Calculated properties

Q: What does GAM give for S8Sn3Ti (R-3m)?
A: The volume is 23.8 Å³/atom.

Task: estimate the r2SCAN result for CSi3Sn4 (P3m1).
Answer: lattice constant a 4.078 Å, lattice constant c 13.54 Å, density 4.861 g/cm³, mean distance to the nearest neighbour 2.397 Å, shortest distance from C to its first shell of neighbours 2.217 Å and longest distance from C to its first shell of neighbours 2.431 Å